Computed values

W (space group Im-3m), interstitial H at the coherent twin boundary on (112) by DFT (r2SCAN) (remark: not checked against measurements) => segregation energy (on the lowest site in the fault, negative if bound) -0.605 eV
silicon carbide (SiC) (space group F$\bar{4}$3m), substitutional Sn on the Si sublattice at an anti-phase boundary on (110), laterally displaced from the ideal structure, net charge 0 e (e > 0) by DFT (r2SCAN) (remark: not checked against measurements; the reference site may not be converged) => segregation energy (on the site nearest the fault plane, negative if bound) -0.024 eV, segregation energy (on the lowest site near the fault, negative if bound) -0.213 eV
In substituting for one Ir atom at a depth of 0.6 Å in Si-terminated IrSi(011), shortest axis b, longest axis c, indium relaxes out of the lattice site by r²SCAN+rVV10 on rescaled rev-vdW-DF2 geometries (remark: the same calculation in rev-vdW-DF2 missed its lab check on pure metals; reference state: a whole plane shifted sideways, so it may depend on the slab's size) => segregation energy (from the like site 3.5 Å deep, negative if this site is favored) -1.26 eV
boron arsenide (BAs) (space group F$\bar{4}$3m), Ge substituting for As at the (111) coherent twin boundary, rotation-type twin, total supercell charge -1 by PBEsol on rescaled r²SCAN geometries (VASP) (remark: not checked against measurements; uncertain by about 0.005 eV from the potential step across the fault) => segregation energy (on the site nearest the fault plane, negative if bound, from the side of the polar fault on which the guest's energy is lower) -0.017 eV
ruthenium metal (Ru) (space group P6$_{3}$/mmc), antimony on the ruthenium sublattice at the γ$_{us}$ configuration for (0001) slip by 1/3[1$\bar{1}$00] by DFT (r2SCAN) (remark: not checked against measurements; the reference site may not be converged) => segregation energy (on the site nearest the fault plane, negative if bound) -0.807 eV, change in the fault energy per 1% of sites (estimated for a dilute random solution) -35.6 mJ/m²
gallium(III) nitride (GaN) (space group P6$_{3}$mc), manganese replacing gallium at the prismatic stacking fault on the (11$\bar{2}$0) plane, displacement vector 1/2[1$\bar{1}$01], charge state -1 by DFT (r2SCAN) (remark: not checked against measurements) => segregation energy (on the site nearest the fault plane, negative if bound) -0.228 eV
Au (space group Fm-3m), interstitial B at the intrinsic stacking fault on (111) by PBEsol on rescaled r²SCAN geometries (VASP) (remark: not checked against measurements) => segregation energy (on the lowest site in the fault, negative if bound) -0.367 eV
ruthenium aluminide (RuAl) (space group Pm$\bar{3}$m), substitutional Ga on the Ru sublattice at an anti-phase boundary on (112), displacement vector 1/2[11$\bar{1}$], after lateral displacement from the ideal structure by DFT (r2SCAN) (remark: not checked against measurements) => segregation energy (on the site nearest the fault plane, negative if bound) -0.525 eV
boron nitride (BN) (space group F$\bar{4}$3m), Ge substituting for B at the (111) coherent twin boundary, rotation-type twin, total supercell charge +1 by PBEsol on r²SCAN geometries (remark: not checked against measurements) => segregation energy (on the site nearest the fault plane, negative if bound, from the side of the polar fault on which the guest's energy is lower) -0.097 eV, segregation energy (on the lowest site near the fault, negative if bound, from the side of the polar fault on which the guest's energy is lower) -0.129 eV
Pt (space group Fm-3m), Cr on Pt's site at the intrinsic stacking fault on (111) by PBEsol on r²SCAN geometries (remark: not checked against measurements) => segregation energy (on the site nearest the fault plane, negative if bound) 0.046 eV, segregation energy (on the lowest site near the fault, negative if bound) -0.022 eV
indium(III) phosphide (InP) (space group F$\bar{4}$3m), Ge substituting for In at the (111) coherent twin boundary, rotation-type twin, total supercell charge +1 by HSE06 on r²SCAN geometries (VASP) (remark: not checked against measurements; uncertain by about 0.005 eV from the potential step across the fault) => segregation energy (on the site nearest the fault plane, negative if bound, from the side of the polar fault on which the guest's energy is lower) 0.028 eV, segregation energy (on the lowest site near the fault, negative if bound, from the side of the polar fault on which the guest's energy is lower) -0.004 eV
GaAs (space group F-43m), Zr on Ga's site at the antiphase boundary on (110), after sliding sideways from the ideal structure, charge +1 by HSE06 on r²SCAN geometries (VASP) (remark: not checked against measurements) => segregation energy (on the site nearest the fault plane, negative if bound) 0.573 eV, segregation energy (on the lowest site near the fault, negative if bound) -0.068 eV
gallium(III) phosphide (GaP) (space group F$\bar{4}$3m), Ga-site Sn at the (111) ISF, charge state +1 by r²SCAN (VASP) (remark: not checked against measurements; uncertain by about 0.005 eV from the potential step across the fault) => segregation energy (on the site nearest the fault plane, negative if bound, from the side of the polar fault on which the guest's energy is lower) -0.035 eV
rhodium metal (Rh) (space group Fm$\bar{3}$m), H interstitial at the (111) ISF by DFT (r2SCAN) (remark: not checked against measurements) => segregation energy (on the lowest site in the fault, negative if bound) 0.002 eV
titanium (Ti) (space group P6$_{3}$/mmc), substitutional Cr solute on the Ti site at the (0001) deformation fault (I2) by RPBE on r²SCAN geometries (remark: not checked against measurements) => segregation energy (on the site nearest the fault plane, negative if bound) -0.021 eV, segregation energy (on the lowest site near the fault, negative if bound) -0.074 eV
niobium metal (Nb) (space group Im$\bar{3}$m), Re substituting for Nb at the (112) coherent twin boundary, after shear displacement parallel to the boundary plane, starting from the ideal structure by RPBE on r²SCAN geometries (remark: not checked against measurements) => segregation energy (on the site nearest the fault plane, negative if bound) 0.228 eV, segregation energy (on the lowest site near the fault, negative if bound) 0.057 eV
I substituting for one Al atom at a depth of 2.9 Å in Al-terminated NiAl(100) by RPBE on rescaled rev-vdW-DF2 geometries (remark: the same calculation in rev-vdW-DF2 missed its lab check on pure metals) => segregation energy (from the like site 5.7 Å deep, negative if this site is favored) -0.33 eV
gallium antimonide (GaSb) (space group F$\bar{4}$3m), Sb-site Sn at the (111) ISF, charge state -1 by HSE06 on r²SCAN geometries (remark: not checked against measurements) => segregation energy (on the site nearest the fault plane, negative if bound, from the side of the polar fault on which the guest's energy is lower) 0.028 eV, segregation energy (on the lowest site near the fault, negative if bound, from the side of the polar fault on which the guest's energy is lower) 0.008 eV
copper (Cu) (space group Fm$\bar{3}$m), Cu-site Os at the (111) ISF by RPBE on r²SCAN geometries (remark: not checked against measurements) => segregation energy (on the site nearest the fault plane, negative if bound) 0.044 eV, segregation energy (on the lowest site near the fault, negative if bound) -0.011 eV
TaSi2 (space group P6222), Hf on Ta's site at the stacking fault on (0001), with a shift of 1/6[2-1-10] by RPBE on r²SCAN geometries (remark: not checked against measurements) => segregation energy (on the site nearest the fault plane, negative if bound) 0.007 eV
Ni-terminated δ-Ni$_{2}$Si(100) with B substituted for one Ni atom 0.7 Å below the surface, c > a > b cell setting by BEEF-vdW on rescaled rev-vdW-DF2 geometries (remark: the same calculation in rev-vdW-DF2 missed its lab check on pure metals) => segregation energy (from the like site 3.8 Å deep, negative if this site is favored) -0.22 eV
one Ni atom filling a single Si vacancy 0.6 Å beneath the Co/Si-terminated (100) facet of CoSi by BEEF-vdW on rescaled rev-vdW-DF2 geometries (remark: the same calculation in rev-vdW-DF2 missed its lab check on pure metals) => segregation energy (from the like site 4.4 Å deep, negative if this site is favored) -0.16 eV
indium(III) nitride (InN) (space group P6$_{3}$mc), Fe_In at the (10$\bar{1}$0) IDB* inversion domain boundary, charge state 0 by PBEsol on r²SCAN geometries (remark: not checked against measurements) => segregation energy (on the site nearest the fault plane, negative if bound) -0.053 eV, segregation energy (on the lowest site near the fault, negative if bound) -0.085 eV
IrAl (space group Pm-3m), Ta on Al's site at the antiphase boundary on (110), with a shift of 1/2[1-11], after sliding sideways from the ideal structure by RPBE on r²SCAN geometries (remark: not checked against measurements; the reference site may not be converged) => segregation energy (on the site nearest the fault plane, negative if bound) -1.032 eV
one O atom filling a single Ti vacancy 0.2 Å beneath the Si/Ti-terminated (0001) facet of Ti$_{5}$Si$_{3}$, structural relaxation displaces oxygen from the site by r²SCAN+rVV10 on rescaled rev-vdW-DF2 geometries (remark: the same calculation in rev-vdW-DF2 missed its lab check on pure metals; the slab may have a lower magnetic state; reference state: metastable, as the impurity lies lower away from the site) => segregation energy (from the like site 5.1 Å deep, negative if this site is favored) -1.78 eV
AlP (space group F-43m), interstitial He at the intrinsic stacking fault on (111), charge 0 by PBEsol on rescaled r²SCAN geometries (VASP) (remark: not checked against measurements) => segregation energy (on the lowest site in the fault, negative if bound) -0.188 eV
I in place of one N atom in the top plane of the TiN(100) surface, I relaxes off the site by RPBE on rescaled rev-vdW-DF2 geometries (remark: the same calculation in rev-vdW-DF2 missed its lab check on pure metals; run without spin, though it may be magnetic; reference state: run without spin, though it may be magnetic) => segregation energy (from the like site 4.3 Å deep, negative if this site is favored) -10.74 eV
Al3Sc (space group Pm-3m), Cr on Sc's site at the antiphase boundary on (111), with a shift of 1/2[1-10] by PBEsol on r²SCAN geometries (remark: not checked against measurements; the reference site may not be converged; this method finds another magnetic state) => segregation energy (on the site nearest the fault plane, negative if bound) -0.536 eV
germanium (Ge) (space group Fd$\bar{3}$m), interstitial K atom at a coherent twin interface on the (111) plane, charge state +1 by HSE06 on r²SCAN geometries (VASP) (remark: not checked against measurements) => segregation energy (on the lowest site in the fault, negative if bound) -1.264 eV
zinc(II) selenide (ZnSe) (space group F$\bar{4}$3m), Se vacancy at the coherent (111) twin boundary, rotation-type twin, total supercell charge 0 by HSE06 on r²SCAN geometries (remark: not checked against measurements) => segregation energy (on the site nearest the fault plane, negative if bound) -0.010 eV, segregation energy (on the lowest site near the fault, negative if bound) -0.052 eV
aluminum nitride (AlN) (space group P6$_{3}$mc), Sn_Al at the (10$\bar{1}$0) IDB* inversion domain boundary, charge state +1 by HSE06 on r²SCAN geometries (remark: not checked against measurements) => segregation energy (on the site nearest the fault plane, negative if bound) 0.159 eV, segregation energy (on the lowest site near the fault, negative if bound) -0.015 eV
Al substituting for one Zr atom at a depth of 1.1 Å in Si-terminated ZrSi$_{2}$(021), axes c < a < b by rev-vdW-DF2 (remark: this method missed its lab check on pure metals; reference state: metastable, as a structure with a displaced host atom lies lower) => segregation energy (from the like site 4.6 Å deep, negative if this site is favored) -1.17 eV